Calculated properties

When LuRe$_6$Sn$_6$ (space group P6/mmm) is calculated with PET-OMAD-S (machine-learned potential), the atomic volume is 18.4 Å³/atom.
When ordered InAs$_{0.5}$Sb$_{0.5}$ (space group P-4m2) is calculated with PET-MAD-S 1.6+D3(BJ) (machine-learned potential), the atomic volume is 31.1 Å³/atom.
When MgZn$_2$O$_3$ (space group P3m1) (P3m1-ordered, unlike-pair fraction 33%) is calculated with DFT (LDA), the atomic volume is 11.6 Å³/atom.
We ran DFT (LDA) on Ru2CoAgAl4 (space group R-3m) and found that its atomic volume is 12.9 Å³/atom.